Calculated properties

crystal, functional, interfacial energy [J/m2]
AlSb(001) covered by TiCr2, r2SCAN, 0.57
GaN(10-10) covered by Pd2As, r2SCAN, 1.50
AlN(000-1) covered by ZrPt3, r2SCAN, 1.86
PtGa2 on c-BN(001), r2SCAN, 4.38